{"compound": "trigonal WNbS3Se", "space_group": "P3m1", "method": "optB88-vdW", "remark": "doubtful: it includes the strain energy of another functional's geometry", "enthalpy of formation [eV per atom]": -0.99}
{"compound": "Nb3VC2", "space_group": "P3m1", "method": "PBE", "enthalpy of formation [eV per atom]": -0.50}
{"compound": "hexagonal CdAgC12", "space_group": "P6/mmm", "method": "PBE", "enthalpy of formation [eV per atom]": 0.22}
{"compound": "tetragonal Nb2VCN2", "space_group": "I4mm", "method": "MACE-MPA-0 (machine-learned potential)", "enthalpy of formation [eV per atom]": -0.78}